MgCu2O3 in Pmmn, point defect Na_Cu, 25% Na
functional: HSE
density of states within about 0.4 eV of the Fermi energy: 0.163 states/eV per atom

Mg4ZnCd5Se8Te2 in Cm
functional: r²SCAN
remark: doubtful: it includes the strain energy of another functional's geometry
energy of mixing ΔE_mix (reference states: Mg2Zn3Se4Te and Mg2Cd3Se4Te, both in space group R3m): 2.373 meV atom⁻¹